Simulation summary

r2SCAN predicts that an O atom (bonded to 2 In and 2 Ga; 2.69 Å from the defect) at an O vacancy holding one H (charge -1; as H on metal; the missing O was bonded to 1 In, 1 Ga and 2 Zn; nearest metals Zn at 1.6 Å, Zn at 1.9 Å, Ga at 2.2 Å, In at 2.6 Å and Ga at 3.0 Å) in amorphous InGaZnO4 generated with a cooling rate of 3 K/ps (remark: such values missed their lab check; a learned potential made the glass; metals trap two of the electrons, and in HSE06 such forms are almost never as stable as charge +1) has a nuclear quadrupole coupling constant C_Q of ¹⁷O of -3.89 MHz and an EFG tensor asymmetry of 0.47.